CaBe2P2 in P-3m1; r2SCAN+rVV10; volume: 15.9 Å3/atom
LuTe3 in Cmcm; DFT-LDA; volume: 27.6 Å3/atom